Calculated properties

Calculations on C2H4 adsorbed on Si-terminated tetragonal MoSi2(112) with RPBE//rev-vdW-DF2 (remark: the same calculation in rev-vdW-DF2 missed its lab check) yield a ΔE_ads (negative for stable adsorption) of -0.71 eV and an energy of formation from CH4(g) and H2(g) of 1.71 eV.
Calculations on a Ga atom (bonded to 5 O; 2.45 Å from the defect) at interstitial H (charge +1; as a hydroxyl; nearest metals Ga at 2.4 Å, Ga at 2.4 Å, Ga at 2.7 Å, Ga at 2.8 Å and Ga at 3.0 Å) in a-In-Ga-O (cation ratio In:Ga = 1:2) with HSE06 on r²SCAN geometries (remark: such values missed their lab check; a learned potential made the glass; includes a lasting rearrangement of the glass; the sign means little, as η is near 1) yield a ⁷¹Ga quadrupolar coupling constant C_Q of 10.9 MHz.
With r²SCAN+rVV10 on rev-vdW-DF2 geometries, we obtain for an ordered monolayer of the carboxylic acid C7H6O2 (R-COOH → RCOO* + ½ H2, R = phenyl) on bare TiN(100) surface (grafting density 4.48 molecules/nm², 2 per simulation cell) (remark: not checked against measurements) an energy of reaction per attached molecule starting from the unfunctionalised substrate and the gas (negative if downhill) of -2.88 eV and a work function of the unfunctionalized surface of 2.79 eV.
Calculations on the reaction Mo(CH2CHCH2)Cp(CO)2* → Mo(cyclo[CCHCHCHCH])(CH2CHCH2)(CO)2* + H* on Mo(110) precovered with 4.6 H per nm² (1.75 nm² cell) with harmonic transition-state theory on RPBE//rev-vdW-DF2 (remark: a bond is so stretched that an adsorbate may be little more than its pieces; an adsorbed state may be short-lived; the barrier may be far too high, as the path may not begin at the reactant's lowest pose; may be too fast, as any rise to the separated fragments isn't counted) yield a log10 k_fwd (s⁻¹) at 200 °C of -1.6, a log10 k_fwd (s⁻¹) at 300 °C of 0.8 and a log10 k_fwd (s⁻¹) at 400 °C of 2.5.
Calculations on a layer of adsorbed CN on the Al-terminated γ-TiAl(110) slab (lateral cell area: 1.37 nm²) with RPBE//rev-vdW-DF2 (remark: not checked against measurements; the surface itself rearranges; lies above a mixture of thinner and denser layers in rev-vdW-DF2; may be far too high, as forms that rebuild the surface were set aside) yield a ΔE_f per adsorbate at θ = 11.7 nm⁻² (ref. CH4(g), NH3(g), H2(g)) of 2.35 eV.
Calculations on an isolated W adatom on the bare ZrN(100) surface with r²SCAN+rVV10 (remark: this method missed its lab check on metal adatoms; the program warned about an electronic state) yield an E_ad, free-atom reference (negative for exothermic adsorption) of -3.988 eV.
Calculations on the reaction AlH2(Me-amd)* → AlH(Me-amd)* + H* on Al/Co-terminated CoAl(110) (Me-amd: N,N'-dimethylacetamidinate) with harmonic transition-state theory on RPBE//rev-vdW-DF2 yield a log10 of the backward rate constant in site⁻¹ s⁻¹ at 300 °C and unit coverages of 11.9 and a log10 of the reactive sticking coefficient at 300 °C of 0.0.
With LAK + Boltzmann transport with a constant relaxation time, we obtain for MgPd2 [Pnma] (r2SCAN structure, axes b < a < c) (remark: the same calculation in r2SCAN missed its lab check on Hall coefficients for a constant mean free path; so anisotropic that a polycrystal's value can lie far from the mean) an ordinary low-field Hall coefficient R_H for B ∥ a at 295 K (negative for electrons) of -4.40 ×10⁻¹⁰ m³/C, a weak-field ordinary Hall coefficient at 295 K with the magnetic field along the b axis of -2.99 ×10⁻¹⁰ m³/C, a low-field ordinary R_H (295 K, H ∥ c) of -2.48 ×10⁻¹⁰ m³/C and a direction-averaged ordinary low-field Hall coefficient R_H at 295 K (negative for electrons) of -3.29 ×10⁻¹⁰ m³/C.
Calculations on interstitial O in amorphous In-Ga-O with an In/Ga atomic ratio of 1/5 (peroxide configuration when the defect charge is 0, one O coordinated by two Ga (1.95, 1.98 Å), the other by Ga (1.92 Å) and In (2.58 Å)) with hybrid DFT (HSE06) (remark: a learned potential made the glass; not checked against measurements, and a related check on crystals missed; the RPA puts such levels lower in energy; one site in one model) yield a transition level ε(0/2-) measured down from the CBM of 1.56 eV.
Calculations on the aqueous equilibrium [B(OH)4]⁻ + H3PO4 ⇌ [B(HPO4)(OH)2]⁻ + 2 H2O (ligand, in any protonation state: phosphate) with ωB97M-V/C-PCM//B3LYP-D4 with no outer waters (remark: not checked against measurements, and ωB97M-V/SMD's mean absolute error on binding constants is 8.1 log units) yield a decadic logarithm of K_eq at 25 °C of 14.0.
Calculations on a Zn atom (bonded to 3 O and 1 H; to 4 O without the defect; 1.88 Å from the defect) at an O vacancy holding one H (charge +1; as H on metal; the missing O was bonded to 1 Ga and 3 Zn; nearest metals Ga at 1.7 Å, Zn at 2.0 Å, Zn at 2.3 Å, Zn at 2.6 Å and Ga at 3.8 Å) in amorphous InGaZnO4 of low density (4.75 g/cm³) with DFT (r2SCAN) (remark: not checked against measurements; a learned potential made the glass; without the cell's charged background, about 0.2 eV higher per unit of positive charge; with the core hole its sign may differ) yield a ΔE_B(Zn 1s, initial state) with respect to the pristine-film Zn average of 0.74 eV and a Zn 1s binding energy shift in the initial-state approximation, relative to the same atom without the defect of 1.01 eV.
Calculations on C trapped at a vacancy of Si in TiSi2 [Fddd] (C next to 3 Si and 1 Ti, including the vacancy's formation, C taken from diamond, removed Si referred to the pure element) with RPBE on rescaled r²SCAN geometries (remark: not checked against measurements) yield an E_sol (no ZPE) of 2.98 eV.
With r²SCAN+rVV10//rev-vdW-DF2, we obtain for the reaction SiHI* → SiH* + I* on Si-terminated ZrSi2(021) (axes c < a < b) (remark: the same calculation in rev-vdW-DF2 missed its lab check) an activation barrier relative to the adsorbed reactant of 0.21 eV.
With scalar-relativistic r²SCAN, we obtain for an isolated neutral Li–B atom pair (b = 0 trajectory on the lowest electronic state found, as a function of relative translational energy) (remark: not checked against measurements) a distance of closest approach r_0 at E = 1 eV of 1.389 Å, a distance of closest approach r_0 at E = 3 eV of 1.226 Å, a distance of closest approach r_0 at E = 10 eV of 0.928 Å, a distance of closest approach r_0 at E = 30 eV of 0.635 Å, a distance of closest approach r_0 at E = 100 eV of 0.4117 Å and a distance of closest approach r_0 at E = 300 eV of 0.2525 Å.
With HSE06+D3(BJ)//r²SCAN+rVV10, we obtain for the Rh_6 cluster on a 1T-SnS2 monolayer (before reaction with the surface) (remark: the same calculation in r2SCAN+rVV10 missed its lab check; a larger cell may hold a lower, longer shape; rests on an intact structure that is metastable against reacting with the surface; the flat form isn't level) an energy of the heaped or upright form less the flat-lying form of -0.47 eV.
Calculations on interstitially incorporated Mo in amorphous La2O3 (E_F = E_CBM − E_g/2) with PBEsol on r²SCAN geometries (remark: not checked against measurements; a learned potential made the glass; this method may prefer other sites) yield a ground-state charge state of 5 e.
With DFT (r2SCAN), we obtain for the fluorine-vacancy pair (FO–VLa) in hexagonal La2O3 (energetically preferred configuration in each charge state) (remark: not checked against measurements) a defect relaxation volume in charge state -3 at E_F = E_VBM of 8.1 Å3 and a trace of the relaxation volume tensor for q = -3, E_F at the CBM of 7.2 Å3.
With PBE0-D3(BJ)/SMD//B3LYP-D4, we obtain for the splitting of Ga(OH)2(H2O)-NHGa(OH)2(H2O) (model cluster for GaN) at its Ga–N bond by the HF2⁻ anion together with the NH4⁺ cation in aqueous medium (microsolvated by 3 additional H2O, c(preassociated etchant) = 1 mol/L, entering ligand first adds to the metal center) (remark: this method missed its lab check; the metal has fewer neighbors than in many solids, so may react far more easily than its film; the metal may hold too few waters; ωB97M-V's barriers on metals are below measured ones; forms with a further bridge, which can be much lower, were left out) an activation free energy at 25 °C (largest rise from the reactants or any earlier minimum, on or off the pathway) of 53.4 kJ mol⁻¹ and a log10 of the per-bond transition state theory rate in s⁻¹ at 25 °C with 1 M preformed etchant complex of 3.4.
With rev-vdW-DF2//r²SCAN+rVV10, we obtain for the etch step (*O)(*Si)(*SiH)SiH + HCl(g) → (*O)(*Si)SiHCl + *SiH2 (HCl breaking the Si-Si dimer bond; O inserted in one of its back bonds) on Si(100)-(2×1), with one H on each dimer atom (1.18 nm² cell) (remark: r2SCAN+rVV10 missed its lab check on barriers) a barrier height measured from the adsorbed state of 1.44 eV, an E_TS relative to the separated reactants of 1.14 eV and a reverse reaction barrier of 2.32 eV.
Calculations on the surface reaction CCOH_ads → CCO_ads + H_ads on single-crystal Cu(111) with harmonic transition-state theory on optB88-vdW//rev-vdW-DF2 (remark: the same calculation in rev-vdW-DF2 missed its lab check on barriers) yield a log10 k_fwd (s⁻¹) at 200 °C of 8.5, a log10 k_fwd (s⁻¹) at 300 °C of 9.3, a log10 k_fwd (s⁻¹) at 400 °C of 9.9 and a log10 of the backward rate constant in site⁻¹ s⁻¹ at 300 °C and unit coverages of -0.8.
Calculations on O2 adsorbed on amorphous SiO2 with 2.1 OSiMe3 and 2.1 OH per nm² (intact molecule, surface coverage 0.69 nm^-2) with r²SCAN+rVV10 (remark: one small patch, and a learned potential made the glass; the surface is metastable, as it has a lower form; at best metastable, as a reacted form is lower in r2SCAN+rVV10) yield a total Bader charge summed over the adsorbate atoms, net of nuclear charge of -0.01 e, an adsorbate-induced shift of the vacuum level of 0.02 eV and a size of the Hirshfeld-partitioned spin moment on the adsorbed species of 1.98 μ_B.
Calculations on an isolated 0.44 nm thick (100) slab of Ru2Si [#62] (10 atomic planes, both surfaces ending in Ru 0.18 Å above the adjacent Si plane as cut) with DFT (r2SCAN) (remark: this method missed its lab check on elements' work functions; magnetic here, unlike the bulk, perhaps spuriously) yield a workfunction ϕ of 4.49 eV.
Calculations on aqueous complex formation ([Pd(H2O)4]^2+ + C2H2N3^- = [Pd(C2H3N3)(OH)(H2O)2]^+ + H2O) (ligand, in any protonation state: 1,2,4-triazole) with r²SCAN-D4/SMD//B3LYP-D4 with no outer waters (remark: the same calculation in ωB97M-V/SMD missed its lab check; the method's mean absolute error on like measurements is 8.8 log units) yield a log10 of the stability constant at 25 °C of 26.9.
Calculations on gaseous Co(OMe) (name: methoxocobalt) with ωB97M-V//ωB97X-D3(BJ) (remark: a ground state's spin is unsure; spin-contaminated) yield a spin multiplicity of the ground state of 3.